SevenNet-0 (machine-learned potential) run on (0 1 0)-oriented orthorhombic GaInS2Te surface (space group Imm2, no. 44), 7.5 Å thin film finished: surface energy per unit area = 0.28 J/m²
rVV10 run on (1 0 0)-oriented orthorhombic GeSc2Se2Te2 surface (space group Imm2, no. 44), 8.6 Å thin film (remark: doubtful: it includes the strain energy of another functional's geometry) finished: surface energy per unit area = 0.39 J/m²
GGA-PBE run on tetragonal MgO2Zn (space group P4/mmm, no. 123) finished: ε∞ (isotropic average) = 4.309, mean long-wavelength refractive index = 2.076
GGA-PBE run on tetragonal ClFNa2 (space group P4/mmm, no. 123) finished: lattice parameter along the a axis = 3.765 Å, c-axis lattice parameter = 5.281 Å, ρ_calc = 2.228 g/cm³, nearest-neighbor distance averaged over all atoms = 2.640 Å, minimum nearest-neighbour distance = 2.640 Å
PBE+D3(BJ) run on tetragonal H2LiN (space group P42/ncm, no. 138), Mn substitutional on Li (Mn_{Li}), 25% Mn substitution (remark: doubtful: the moment doesn't fit the electron count, so bands are partly filled on this k-mesh) finished: net spin magnetization integrated over the cell = 4.239 μ_B, maximum site-projected spin moment = 3.734 μ_B
PW91 run on rhombohedral CdInO4Sc (space group R3m, no. 160), neutral native Sc interstitial (Sc_{i}), 28 atoms per supercell, pure elements as reference (remark: doubtful: it includes the strain energy of another functional's geometry) finished: ΔEf = -1.77 eV
MACE-MPA-0 (machine-learned potential) run on hexagonal NbTe4W (space group P-6m2, no. 187), neutral W antisite on the Nb site (W_{Nb}), 24 atoms per supercell, pure elements as reference (remark: doubtful: it includes the strain energy of another functional's geometry) finished: ΔEf = 1.37 eV
WC run on hexagonal B4TaZr (space group P6/mmm, no. 191), neutral O interstitial defect (O_{i}), 24 atoms per supercell, pure elements as reference (remark: doubtful: it includes the strain energy of another functional's geometry) finished: ΔEf = 1.80 eV
PET-OMAD-S (machine-learned potential) run on In8P3NAs4 (space group R3m) finished: E_form = -0.11 eV/atom
PBE0@PBE run on rhombohedral Te2W (space group R3m, no. 160), ultrathin sheet, 4-layer-thick film finished: computed VBM–CBM gap = 1.97 eV [observed: Te2W (1T', 6-layer polytype): band gap = 0.06 eV (quantum spin Hall monolayer on bilayer graphene/6H-SiC, ARPES)]
PBEsol+D3(BJ) run on tetragonal BiGa3P2 (space group I-4m2, no. 119), neutral Ga vacancy defect (v_{Ga}) (next to 2 Bi and 2 P), 30 atoms per supercell, pure elements as reference (remark: doubtful: it includes the strain energy of another functional's geometry) finished: ΔEf = 1.26 eV
r²SCAN run on GaScAl2O6 (space group R3) (remark: doubtful: it includes the strain energy of another functional's geometry) finished: GaAl3O6–GaSc3O6 mixing energy (R3 endmembers as reference) = 35.78 meV per atom
AM05 run on tetragonal BaLi4P2 (space group I41/amd, no. 141) finished: computed minimum direct band gap = 1.371 eV
optB88-vdW run on brizziite (NaO3Sb), (11-20) surface plane, 5.3 Å thin film finished: E_vac − E_VBM = 6.99 eV
HSE06@PBE run on HfZrO4 (space group P21/c), (001) surface, 8.0 Å film finished: computed VBM–CBM gap = 5.17 eV
GGA-PBE run on trigonal CNbTa (space group P3m1, no. 156), neutral Ta antisite on the Nb site (Ta_{Nb}), 27-atom supercell finished: density of states N(E) averaged over approximately EF ± 0.4 eV = 0.340 states/eV per atom
GGA-PBEsol run on InGa5Al3Sb3As6 (space group P31m) finished: ρ_calc = 4.973 g/cm³, nearest-neighbor distance averaged over all atoms = 2.494 Å, lattice parameter along the a axis = 7.181 Å, c-axis lattice parameter = 10.16 Å, mean Ga–neighbor distance (4 nearest neighbors) = 2.520 Å, mean In–neighbor distance (4 nearest neighbors) = 2.632 Å
LDA run on orthorhombic BiCa4OSb (space group Cmcm, no. 63) finished: E_form = -1.75 eV/atom
GGA-PBEsol run on (11-20)-oriented rhombohedral In5P4Sb surface (space group R3m, no. 160), 4.2 Å thin film finished: computed minimum direct band gap = 1.757 eV
GGA-PBEsol run on (11-20)-oriented trigonal Ge3Si2Sn surface (space group P3m1, no. 156), H-capped slab of thickness 6.1 Å finished: surface energy referenced to the bulk and molecular H2 = 0.243 J/m²
GGA-PBE run on CdI2-type PtSe2, neutral Pt vacancy defect (v_{Pt}), in-plane strain: -2% biaxial, plane: (0001), cell size: 27 atoms, μ_Se at the Se-rich limit (remark: doubtful: it includes the strain energy of another functional's geometry) finished: ΔEf = 0.84 eV
PBE+D3 run on black As finished: density of states N(E) averaged over approximately EF ± 0.4 eV = 0.123 states/eV per atom
GFN1-xTB (tight binding) run on triclinic Ge5Si7 (space group P1, no. 1), neutral Ge vacancy defect (v_{Ge}) (site 5 of 5), 24-atom supercell finished: computed gap between the highest occupied and lowest unoccupied levels = 0.000 eV
GGA-PBEsol run on (1 1 0)-oriented cubic SiSn surface (space group F-43m, no. 216), H-capped slab of thickness 8.5 Å finished: distance between the slab's top and bottom atomic planes, not counting H = 6.303 Å, d_min (non-H atoms only) = 2.577 Å